compound & symmetry & method & remark & result \\
\hline
DyHgSn & P$\bar{6}$2m & DFT-r2SCAN & 4f moments left out & net moment 0.00 μB/atom \\
LuPd$_2$Al & Fm$\bar{3}$m & DFT-r2SCAN & - & energy of formation -0.92 eV/atom \\